First-principles data

HSE06 gives Li₂ZrWO₆ (space group R3) a calculated Eg (direct) of 4.80 eV. HSE06 predicts that Sr₂NHF₂ (space group P3m1) has a calculated Eg (direct) of 4.36 eV.